Task: estimate the PBEsol ΔSCF on r2SCAN+rVV10 geometries result for an O atom (in C4H10AlO4; bonded to C and Al; accepting an H bond from O) of the adsorbed product of the step O-AlMe(OiPr)* + O3 → O-Al(OiPr)(OOOMe)* (earlier: AlMe2(OiPr) monomer binds at O-H and loses Me as CH4) on (101) surface of α-cristobalite SiO2 with a single-silanol density of 4.9 nm⁻² (coverage 0.61 per nm²) (remark: its lab check passed, but had no case like this; the product may have lower forms).
Answer: E_B(O 1s) (adsorbate-free surface E_vac = 0, calibrated to one experimental line) 537.21 eV and O 1s relative binding energy (substrate line set to zero) -0.73 eV